crystal; space group; case; theory; remark; result; measured
In8TeS2Se5; -; neutral In vacancy (site 1 of 8) in a sheet, 32-atom cell; DFT (r2SCAN); -; "height between the outermost atoms 5.571 Å; mean outward shift of the defect site's first shell of neighbours -0.612 Å; largest shift of a host atom 1.173 Å"; -
(001)-oriented orthorhombic SrHN surface; Cmcm, #63; 16.3 Å thick film; SevenNet-0 (machine-learned potential); -; surface energy 0.22 J/m²; -
monoclinic La3Pt4Zn3Cd; Cm, #8; -; DFT (r2SCAN); -; formation energy -0.94 eV per atom; -
Pt4SSe5Te2; Pm; neutral Pt vacancy (next to 1 S, 3 Se and 2 Te), 24-atom cell; optB88-vdW; -; density of states within about 0.4 eV of the Fermi level 0.344 states/eV per atom; -
silicon monoarsenide (SiAs); -; neutral vacant silicon site (site 3 of 3) in a sheet, 36-atom simulation cell, As-rich chemical potentials; hybrid DFT (HSE06); doubtful: it includes the strain energy of another functional's geometry; formation energy 2.14 eV; -
tetragonal NbRh2Pt; P4/mmm, #123; vanadium substitutional on niobium, on 1 of 8 sublattice sites; PET-OMAD-S (machine-learned potential); -; substitution energy 0.77 eV; -
(001)-oriented cubic V2Al3 surface; P4132, #213; 8.3 Å thick film; DFT (r2SCAN); -; work function 4.26 eV; -
cubic Ag7Al; Fm-3m, #225; neutral vacant aluminum site, 32-atom host supercell; DFT (r2SCAN); -; density of states within about 0.4 eV of the Fermi level 0.259 states/eV per atom; -
Ru2GeSn; P4/mmm; -; DFT (r2SCAN); -; volume 15.1 Å³ per atom; -
tetragonal barium aluminum sulfide (BaAl2S4); I422, #97; (100) face, 3.8 Å thick film; hybrid DFT (HSE06); -; calculated smallest direct gap 3.964 eV; bulk BaAl2S4 (cubic, Pa-3): band gap 4.1 eV
monoclinic Sr3Ag8In3; C2/m, #12; neutral indium antisite on the silver site (6-fold site), 28-atom host supercell; DFT (r2SCAN); -; density of states within about 0.4 eV of the Fermi level 0.419 states/eV per atom; -
tetragonal Ba2Ag4InSn3; P-4m2, #115; neutral vacant tin site (5-fold site), 30-atom host supercell; DFT (r2SCAN); -; "mean outward shift of the defect site's first shell of neighbours -0.106 Å; largest shift of a host atom 0.247 Å"; -